HBr adsorbed on GaAs(100)-(2×2), ending in As-S pairs, coverage 0.78 per nm², intact by r2SCAN+rVV10 => shortest Br-H···S hydrogen bond length, from adsorbate H to acceptor S 2.08 Å, largest adsorption-induced change in Br-H bond length 0.057 Å